DFT results

Crystal & Symmetry & Case & Functional & RPBE molecular adsorption energy of O₂ [eV] \\
\hline
CoPdPt₂ intermetallic & P4/mmm & (111) slab & RPBE & -0.65 \\
PtGe4 & Ccce & (010) surface & RPBE & -0.71 \\
Co3Pt5 & Cmmm & (221) surface & RPBE & -0.80 \\
iridium platinum germanide (IrPt₅Ge₃) & I-4m2 & (001) slab & RPBE & -0.23 \\
K2MgAu9 & P-6m2 & (10-10) surface & RPBE & -1.34 \\
rubidium silver palladium telluride (Rb₂Ag₂PdTe₃) & P2₁/m & (001) slab & RPBE & -0.44 \\
CoPdPt intermetallic & R-3m & (0001) slab & RPBE & -0.26 \\